| formula | system | functional | 2nd shortest Pt-Al interatomic distance around Pt [Å] | bond-stretching force constant between platinum and its 2nd closest aluminum atom [eV/Å²] |
|---|---|---|---|---|
| wurtzite aluminium nitride | platinum in an interstitial position (Pt_i), uncharged | DFT-r2SCAN | 2.30 | 11.8 |